freestanding anatase (I41/amd) TiO2 (101) slab with 6 cation layers, 2×1 cell, bare, doped with 2 In for Ti and 1 O vacancy per 39 Å² cell, dopants in the second cation layer by LDA on r2SCAN+rVV10 geometries (remark: the same calculation in r2SCAN+rVV10 missed its lab check) -> E_seg(In) vs. slab center, negative means segregation is favored 0.007 eV per In